Computed values

| compound | space group | case | theory | remark | result |
|---|---|---|---|---|---|
| TaRuN | P4/nmm | - | PBEsol | - | ΔE_f -0.69 eV per atom |
| NaYbO2 | #166 | - | MVS | - | conduction-band effective mass 0.41 m₀ |
| CaTcF6 | #225 | - | r²SCAN | - | structural energy difference relative to the P312 form -9.00 meV per atom |
| indium mononitride | - | +2.25% biaxial strain in the (0001) plane, other dimensions held | r²SCAN | - | lowest q = 0 optical phonon frequency ν_opt (minus sign if imaginary) 90.39 cm⁻¹ |
| Pt2Cu3Al5 | #123 | - | r²SCAN | - | lattice parameter along the a axis 3.090 Å; cell length c 14.22 Å; crystal density 8.749 g/cm^3; average nearest-neighbour interatomic distance 2.595 Å; minimum first-shell coordination distance d_min of Al 2.576 Å; first-shell Al bond distance (max.) 3.090 Å |
| Cu3ZnAl2 | #74 | - | PBEsol | - | mean atomic volume 12.7 Å³ per atom |
| Zr2Ta3Cr | #166 | - | HSE06 | - | theoretical bandgap energy 0.00 eV |
| Sr3PbS4 | #123 | on the lattice of Sr3CaS4 | mBEEF | - | conduction-band effective mass 0.24 m₀ |
| GeH3BCl5NSi | P21/m | at 1 GPa | GLLB-SC | - | conduction-band effective mass 2.96 m₀ |
| Zr3Pt4As4 | #121 | - | LDA | - | ΔE_f -0.78 eV per atom |
| FeWP2 | #187 | - | MACE-MPA-0 (machine-learned potential) | - | speed of sound (shear waves, polycrystal) 3.375 km/s; Debye temperature Θ_D from the average sound velocity 478.8 K |
| HfVO4 | #113 | - | HSE06 | - | maximum atom-resolved spin moment 0.996 Bohr magnetons |
| NiPt3Si8 | Pm-3m | +1.2% biaxial strain in the (110) plane | r²SCAN | doubtful | 589 nm refractive index 3.545; extinction coefficient κ (λ = 589 nm) 1.668 |
| FeMnS3 | P21/m | - | PET-OMat-S (machine-learned potential) | - | compression modulus 52 GPa |
| Al3B2Sb5 | I-4m2 | -1.5% biaxial strain in the (001) plane | LDA | - | theoretical minimum direct band gap 0.193 eV |
| MoMnIrGe | #216 | +1% uniaxial strain along [001] | PBEsol | doubtful | theoretical bandgap energy 0.00 eV |
| KAsNb2O6 | #38 | at 6 GPa | PBEsol | - | near-Fermi-level density of states (DOS, window half-width ≈ 0.2 eV) 0.415 states/eV per atom |
| Ni9GaGe2 | I4/mmm | I4/mmm order with 67% unlike pairs | SevenNet-l3i5 (machine-learned potential) | - | compression modulus 189 GPa |
| In2BPAs2 | #44 | - | OFR2 | - | near-Fermi-level density of states (DOS, window half-width ≈ 0.2 eV) 0.050 states/eV per atom |
| Zr4IrRh3As4 | #215 | - | r²SCANh | - | theoretical bandgap energy 1.83 eV |
| Hf2Co6C | #225 | - | r²SCAN | - | magnetic moment 0.22 Bohr magnetons per atom |
| ZrPt2Ga | #131 | - | HSE06 | - | theoretical bandgap energy 0.00 eV |
| TaMo7 | #71 | - | EAM (force field) | - | compression modulus 256 GPa |
| CdCeCu2 | #194 | - | MS1 | - | magnetic moment 0.28 Bohr magnetons per atom |
| PbSnBi2 | #225 | - | MACE-MPA-0 (machine-learned potential) | - | ΔE_f 0.08 eV per atom |
| Ba2Sr2SiGe | #115 | - | HSE06 | - | mean atomic volume 40.4 Å³ per atom |
| Hf2ZrN | #65 | - | LDA | - | near-Fermi-level density of states (DOS, window half-width ≈ 0.2 eV) 0.447 states/eV per atom; average electron speed at the Fermi level 4.104 10⁵ m/s |
| Sc4BiSe3 | Pmmm | -1.2% uniaxial strain along [010] | PET-OMat-S (machine-learned potential) | - | mean atomic volume 22.2 Å³ per atom |
| BiAsSe2Te | R-3m | - | optB86b-vdW | - | theoretical bandgap energy 0.55 eV |
| CuRh2Te4 | #227 | - | SCAN | - | near-Fermi-level density of states (DOS, window half-width ≈ 0.4 eV) 0.358 states/eV per atom |
| In2GaP3 | Immm | - | PBEsol | - | ΔE_f -0.01 eV per atom |
| Ag2AlGaGeO6 | #5 | - | HSE06 | - | theoretical bandgap energy 2.74 eV |